DFT results

Fr3NaBrCl3 in Amm2 by HSE06 hybrid DFT → ΔH$_{f}$ -1.87 eV/atom